Computed values

| compound | case | functional | remark | bond length averaged over the stretching bonds [angstrom] |
|---|---|---|---|---|
| β-Si3N4(0001) surface terminated with 6.0 NH2 and 6.0 NH per nm² | band of the antisymmetric N-H stretch of NH2 bonded to Si (one mode per cell) at the reacting site after the step Mo(CO)6 → Mo(CO)5* + CO, 1.5 nm² surface cell | GGA-PBEsol | the product may have lower forms | 1.023 |
| AlN(10-10) with 1 ML NH2 atop surface Al and 1 ML H atop surface N (one per site) | band of the Al-N stretch of NH2 bonded to Al and Hf (one mode per cell) at the reacting site after the step N-H* + HfCl4 → N-HfCl3* + HCl, 0.9 nm² surface cell | HSE06-D3(BJ) | the product may have lower forms | 1.898 |
| otherwise H-covered Si(110) | band of the antisymmetric Si-H stretch of SiH3 bonded to Si (one mode per cell) at the reacting site before the step SiH3* → SiH* + H2(g) (at two bonded surface atoms (Si-SiH3 and Si-H)), 1.3 nm² cell | GGA-PBEsol | - | 1.502 |
| α-cristobalite SiO2(101) surface with 4.9 single silanol groups per nm² | band of the symmetric Si-O stretch of O bonded to C and Si (mixed with the skeletal bend at Si bonded to C and three O; one mode per cell) at the reacting site after the step O-H* + Si(nPr)(OMe)3 → O-Si(nPr)(OMe)2* + MeOH, 1.6 nm² surface cell | GGA-PBEsol | the product may have lower forms | 1.658 |